DFT results

SevenNet-l3i5 (machine-learned potential) gives Sr2ZrSnO6 (Pmm2, orthorhombic) a B_0 of 134 GPa.